First-principles data

(2×1) phase of H-covered Si(001), band of the rock of SiH2 bonded to two Si (mixed with the rock of GeH2 bonded to two Si; one mode per cell) at the reacting site before the step H* + H* → H2(g) (with one atom from each of two neighbouring top atoms that aren't dimerised (SiH-H and GeH-H); each site atom also has an outer H), cell covering 2.4 square nanometres
functional: rev-vdW-DF2
remark: not checked against measurements; less sure, as it couples to atoms that were held
IR band intensity per simulation cell (electric field along the surface normal): 0.1 km/mol

reaction 11/3 WSi2(s) + W(C6H6)2(g) → 22/3 SiC(s) + 14/3 WC(s) + 6 H2(g)
functional: optB88-vdW//rev-vdW-DF2
remark: this method missed its lab check, putting depositions too far uphill
ΔEel for the reaction: -7.04 eV
ΔrG at 200 °C, pi = 1 bar for every gas: -10.70 eV
ΔrG at 300 °C, pi = 1 bar for every gas: -11.18 eV
ΔrG at 400 °C, pi = 1 bar for every gas: -11.66 eV